Simulation summary

- Sr3Pt2Ga4 (#12): r²SCAN mean Bader charge (Sr) 1.40 e, mean Bader charge (Pt) -1.49 e, mean Bader charge (Ga) -0.31 e
- C18H12F3NO3 (#2): r2SCAN+rVV10 mean Bader charge (C) 0.33 e, mean Bader charge (H) 0.08 e, mean Bader charge (O) -1.19 e, mean Bader charge (N) -1.31 e, mean Bader charge (F) -0.68 e
- Ra2Ag5AmS6 (#12): r²SCAN mean Bader charge (Ag) 0.33 e, mean Bader charge (Ra) 1.52 e, mean Bader charge (Am) 1.75 e, mean Bader charge (S) -1.08 e
- La7BiS5 (#63): r2SCAN+rVV10 mean Bader charge (La) 1.39 e, mean Bader charge (Bi) -1.77 e, mean Bader charge (S) -1.59 e
- ZrNi4As2 (#136): r²SCAN mean Bader charge (Zr) 1.68 e, mean Bader charge (Ni) -0.06 e, mean Bader charge (As) -0.72 e
- RaMnBi2 (#139): r2SCAN+rVV10 mean Bader charge (Ra) 1.29 e, mean Bader charge (Mn) 0.62 e, mean Bader charge (Bi) -0.96 e
- Zr2IrPt3Si4 (#115): r²SCAN mean Bader charge (Zr) 1.76 e, mean Bader charge (Ir) -1.41 e, mean Bader charge (Pt) -2.07 e, mean Bader charge (Si) 1.02 e
- Sr2MgCu4Si3 (#115): r²SCAN mean Bader charge (Sr) 1.34 e, mean Bader charge (Mg) 1.48 e, mean Bader charge (Cu) -0.59 e, mean Bader charge (Si) -0.61 e
- Ba3Cu4Si2 (#12): r²SCAN mean Bader charge (Ba) 1.13 e, mean Bader charge (Cu) -0.53 e, mean Bader charge (Si) -0.64 e
- BiNiSc2O6 (R3): r2SCAN+U mean Bader charge (Bi) 2.11 e, mean Bader charge (Ni) 1.35 e, mean Bader charge (Sc) 2.10 e, mean Bader charge (O) -1.28 e
- C14H12N4O4 (#2): r2SCAN+rVV10 mean Bader charge (C) 0.55 e, mean Bader charge (H) 0.20 e, mean Bader charge (O) -1.20 e, mean Bader charge (N) -1.32 e
- Y6CP2Te3 (#12): r²SCAN mean Bader charge (Y) 1.77 e, mean Bader charge (C) -2.39 e, mean Bader charge (P) -2.03 e, mean Bader charge (Te) -1.39 e
- 4H-BaCrO3 (#194): r2SCAN+U mean Bader charge (Ba) 1.61 e, mean Bader charge (Cr) 2.00 e, mean Bader charge (O) -1.20 e
- Au6Ga2Al (#12): r²SCAN mean Bader charge (Au) -0.54 e, mean Bader charge (Ga) 0.68 e, mean Bader charge (Al) 1.88 e
- Sc3ZnN (#221): r²SCAN mean Bader charge (Sc) 1.49 e, mean Bader charge (Zn) -2.40 e, mean Bader charge (N) -2.06 e
- La2Pd2Cu (Immm): r²SCAN mean Bader charge (La) 1.33 e, mean Bader charge (Pd) -1.09 e, mean Bader charge (Cu) -0.47 e
- C20H15NO3 (P-1): r2SCAN+rVV10 mean Bader charge (C) 0.15 e, mean Bader charge (H) 0.14 e, mean Bader charge (O) -1.24 e, mean Bader charge (N) -1.33 e
- Pd8SnGe2 (#12): r²SCAN mean Bader charge (Pd) -0.23 e, mean Bader charge (Sn) 0.78 e, mean Bader charge (Ge) 0.53 e
- HfMoAl (#62): r²SCAN mean Bader charge (Hf) 1.20 e, mean Bader charge (Mo) -1.01 e, mean Bader charge (Al) -0.20 e
- MnFe2 (Immm): r²SCAN mean Bader charge (Mn) 0.24 e, mean Bader charge (Fe) -0.12 e
- V2Co2Pd (#127): r²SCAN mean Bader charge (V) 1.09 e, mean Bader charge (Co) -0.77 e, mean Bader charge (Pd) -0.64 e
- Sb2O3 (C2/m): r2SCAN+rVV10 mean Bader charge (Sb) 1.95 e, mean Bader charge (O) -1.30 e
- C6H8N10 (#14): r2SCAN+rVV10 mean Bader charge (C) 1.53 e, mean Bader charge (H) 0.48 e, mean Bader charge (N) -1.30 e
- WNi9Al2 (P4/mmm): r²SCAN mean Bader charge (W) 0.86 e, mean Bader charge (Ni) -0.54 e, mean Bader charge (Al) 2.00 e